DFT results

| crystal | space group | case | theory | remark | result |
|---|---|---|---|---|---|
| CsCl-type LiHg | Pm-3m, cubic | r2SCAN lattice parameters and atomic positions | PBEsol | - | ⟨v_F⟩ 12.5 ×10⁵ m/s |
| the gas-phase dissociative electron attachment e⁻ + GeFBr → GeF⁻ + Br | - | - | r2SCAN-D4//ωB97X-D3(BJ) | not checked against measurements | thermochemical onset at 0 K 2.59 eV |